First-principles data

| compound | system | functional | closest Ti-Cu approach [Å] | Bader partial charge on the Ti solute [e] | segregation-induced normal expansion of the grain boundary, relative to the undecorated boundary [Å] |
|---|---|---|---|---|---|
| Ti at the Σ3(112)[1-10] symmetric tilt GB in fcc Cu | occupying Cu lattice sites, 3.19 solutes per nm² | DFT (r2SCAN) | 2.47 | 1.42 | 0.20 |